DyIn2Ni (Cmcm), (001) surface plane, 3.7 Å film by SevenNet-l3i5 (machine-learned potential) -> specific surface energy 0.93 J/m2
SrAgO2 (C2/m), (110) surface, 14.3 Å film by r2SCAN+rVV10 -> specific surface energy 1.63 J/m2
Cd3Mg2Se2Te3 (Cm), (010) surface plane, 6.7 Å film by DFT-HSE06 -> specific surface energy 0.33 J/m2
Cu5PdY6 (Cmmm), (010) surface plane, 21.8 Å film by HISS (remark: doubtful: it includes the strain energy of another functional's geometry) -> specific surface energy 1.16 J/m2
MoTa3W (C2/m), (010) surface plane, 9.1 Å film by EAM (force field) -> specific surface energy 2.14 J/m2
InO4V-V, (001) surface plane, 4.9 Å film by DFT-HSE06 -> specific surface energy 0.52 J/m2
HgSe2TeZn2 (P3m1), (11-20) surface plane, 4.2 Å film by DFT-r2SCAN -> specific surface energy 0.21 J/m2
Ba6Pd2Zn (P-31m), (11-20) surface, 3.9 Å film by HISS (remark: doubtful: it includes the strain energy of another functional's geometry) -> specific surface energy 0.42 J/m2
TiMo11 (Cmmm), (010) surface, 6.6 Å film by DFT-PBEsol -> specific surface energy 3.22 J/m2
Al2Ti (Pmmn), (100) surface plane, 7.7 Å film by DFT-r2SCAN -> specific surface energy 1.54 J/m2
LaCu2P2 (I4/mmm), (101) surface, 11.0 Å film by r2SCAN+SOC -> specific surface energy 1.05 J/m2
Mg2Cd3S4Te (R3m), (11-20) surface, 8.3 Å film by PET-OMat-S (machine-learned potential) -> specific surface energy 0.32 J/m2
Br5Fr4Rb (Immm), (010) surface plane, 10.9 Å film by PET-MAD-S 1.6 (machine-learned potential) -> specific surface energy 0.10 J/m2
CuRh3 (I4/mmm), (100) surface plane, 9.3 Å film by HSE03 (remark: doubtful: it includes the strain energy of another functional's geometry) -> specific surface energy 2.24 J/m2
AlIn3Pd4 (P4/mmm), (110) surface plane, 11.1 Å film by SevenNet-0 (machine-learned potential) -> specific surface energy 0.67 J/m2
CdHgMgTe3 (Cm), (010) surface plane, 9.2 Å film by MACE-MPA-0 (machine-learned potential) -> specific surface energy 0.17 J/m2
Zr2TiGa2 (P4/mbm), (100) surface, 10.5 Å film by DFT-r2SCAN -> specific surface energy 2.18 J/m2
VMoC (P3m1), (11-20) surface, 5.9 Å film by r2SCAN+SOC (remark: doubtful: it includes the strain energy of another functional's geometry) -> specific surface energy 3.49 J/m2
CoPTe (P2_1/c), (010) surface plane, 11.5 Å film by r2SCAN+rVV10 -> specific surface energy 1.33 J/m2
B4Nb3 (Immm), (010) surface plane, 6.6 Å film by r2SCAN+rVV10 -> specific surface energy 4.13 J/m2
KO3Ta (C2/c), (010) surface plane, 10.6 Å film by DFT-r2SCAN -> specific surface energy 0.71 J/m2
BrNdO (P4/nmm), (100) surface plane, 4.0 Å film by DFT-PBEsol -> specific surface energy 0.39 J/m2
Cu5PtSc6 (Cmmm), (010) surface plane, 20.5 Å film by rMS-RPBEl (remark: doubtful: it includes the strain energy of another functional's geometry) -> specific surface energy 1.34 J/m2
Co7Pt6 (R-3m), (10-11) surface plane, 4.0 Å film by DFT-PBEsol -> specific surface energy 2.19 J/m2